Simulation summary

- Cd3ZnS3Se [Amm2], Au substituting for Cd (next to 2 S and 2 Se), 1 in 12: SevenNet-l3i5+D3(BJ) (machine-learned potential) energy of substitution 1.70 eV
- monoclinic BiCaS₂Cl [C2/m], germanium atom occupying a bismuth lattice site (Ge_Bi), site fraction 1/6: DFT-r2SCAN energy of substitution 1.19 eV
- ScCuSe2 [P2/m], I substituting for Se (next to 2 Cu and 3 Sc), 1 in 16: DFT-HSE06 (remark: doubtful: it includes the strain energy of another functional's geometry) energy of substitution 1.61 eV
- marcasite-type ruthenium dinitride, indium atom occupying a ruthenium lattice site (In_Ru), site fraction 1/8: DFT-r2SCAN energy of substitution 0.80 eV
- tetragonal MnVZr₂Ge₂ [P4̄m2], iron atom occupying a manganese lattice site (Fe_Mn), site fraction 1/4: DFT-PBEsol (remark: doubtful) energy of substitution 0.09 eV
- Sr2Rh3PtGa4 [P-4m2], Sn substituting for Ga (site 2 of 3), 1 in 16: DFT-PBEsol energy of substitution 0.20 eV
- Ag2HgSiS4 [Pmn21], Ga substituting for Hg, 1 in 4: DFT-HSE06 (remark: doubtful: it includes the strain energy of another functional's geometry) energy of substitution 0.22 eV
- monoclinic AuAgBaS₂ [C2/m], cadmium atom occupying a gold lattice site (Cd_Au), site fraction 1/6: DFT-r2SCAN energy of substitution 0.72 eV
- La2Ru2CGe2 [C2/m], B substituting for C, 1 in 4: DFT-PBEsol energy of substitution -0.13 eV
- tetragonal Ba₄SbSe₂Br [I4/mmm], phosphorus atom occupying a selenium lattice site (P_Se), site fraction 1/8: optB88-vdW energy of substitution 2.68 eV
- orthorhombic In₃NP₂ [Imm2], silicon atom occupying a phosphorus lattice site (Si_P), site fraction 1/10: DFT (LDA) (remark: doubtful: it includes the strain energy of another functional's geometry) energy of substitution 1.71 eV
- SnSb2Te4 [#166], Lu incorporated on the Sb sublattice, 1 in 8: SevenNet-l3i5 (machine-learned potential) (remark: doubtful: it includes the strain energy of another functional's geometry) energy of substitution -2.73 eV
- trigonal Ga₂Pd₃Hf [P3̄m1], lithium atom occupying a palladium lattice site (Li_Pd) (next to 7 Ga, 1 Hf and 6 Pd), site fraction 1/18: DFT-r2SCAN energy of substitution 0.40 eV
- rhombohedral indium gallium zinc oxide [R3m], cobalt atom occupying a gallium lattice site (Co_Ga), site fraction 1/4: vdW-DF2 (remark: doubtful: it includes the strain energy of another functional's geometry) energy of substitution 2.02 eV
- orthorhombic Mo₃TiSe₈ [Pmm2], antimony atom occupying a selenium lattice site (Sb_Se) (site 3 of 4), site fraction 1/16: DFT-HSE06 (remark: doubtful: it includes the strain energy of another functional's geometry) energy of substitution 2.22 eV
- ZnGa2SiAs4 [I-42m], In substituting for Ga, 1 in 10: r²SCAN+rVV10 energy of substitution 0.32 eV
- monoclinic NbLaBa₂O₆ [C2/m], gallium atom occupying a niobium lattice site (Ga_Nb), site fraction 1/4: r²SCAN+rVV10 (remark: doubtful: it includes the strain energy of another functional's geometry) energy of substitution 8.28 eV
- trigonal SnAuAs [P3m1], lead atom occupying a tin lattice site (Pb_Sn), site fraction 1/9: MACE-MPA-0 (machine-learned potential) energy of substitution 0.23 eV
- Ruddlesden-Popper distrontium titanate [I4/mmm], tungsten atom occupying a titanium lattice site (W_Ti), site fraction 1/9: DFT-r2SCAN (remark: doubtful) energy of substitution 4.05 eV
- monoclinic Ti₆O [C2/m], phosphorus atom occupying an oxygen lattice site (P_O), site fraction 1/4: MACE-MPA-0 (machine-learned potential) energy of substitution 4.45 eV
- Ti3AuC [Pm-3m], O substituting for C, 1 in 8: r²SCAN+rVV10 (remark: doubtful) energy of substitution -3.69 eV
- La4Cu2O [I4/mmm], S substituting for O, 1 in 5: SevenNet-0 (machine-learned potential) energy of substitution 3.08 eV
- cubic gold [Im3̄m], substitutional tin (Sn_Au), site fraction 1/54: TM (remark: doubtful: it includes the strain energy of another functional's geometry) energy of substitution -0.31 eV
- Ta3W4Cr [P4/mmm], Mo substituting for W (14-fold site), 1 in 16: optB88-vdW (remark: doubtful: it includes the strain energy of another functional's geometry) energy of substitution -0.05 eV